DFT results

At the HSE06+D3 level, alpha-nitrogen (N) (under 3 GPa pressure) (remark: doubtful: the result may have an error that comes from the set-up or the analysis) shows a lowest optical phonon frequency at Γ (imaginary shown as negative) of 23.57 cm⁻¹.
According to rVV10, monoclinic GaCl2I (space group C2/m, no. 12) (under 3 GPa pressure) has an average volume per atom of 28.1 Å3/atom.
According to rVV10, tetragonal FeCo2NiN (space group P4/mmm, no. 123) (in the unit cell of FeCo2PdN) has a DOS within ~0.2 eV of EF of 0.999 states/eV per atom, a spin polarisation in the vicinity of the Fermi level of -69.11 % and a largest atomic spin magnetic moment of 2.622 μB.
According to DFT-PBEsol, hexagonal TaIrGe (space group P-6m2, no. 187) (remark: doubtful) has a Fermi-surface average of vF of 4.761 10⁵ m/s.